We ran DFT (r2SCAN) on Co2PtNiN in #123 (at a pressure of 10 GPa) and found that its elastic modulus C13 is 176.3 GPa, its elastic modulus C33 is 453.8 GPa, its elastic modulus C44 is 76.04 GPa, its largest atomic spin magnetic moment is 1.714 μ_B, its Poisson's ratio ν_H in the Hill approximation is 0.333 and its longitudinal wave velocity of the polycrystalline aggregate is 5.834 km s⁻¹.

When Ba2SrInO in #123 is calculated with hybrid DFT (HSE06), the wavenumber of the lowest-lying optical phonon at the Brillouin zone centre (negative if imaginary) is 53.16 1/cm.

We ran WC on CoCu3Al8 in #21 and found that its calculated E_g is 0.00 eV.

When Y2Hf2Ir3 in #166 is calculated with DFT (PBEsol), the calculated E_g is 0.00 eV.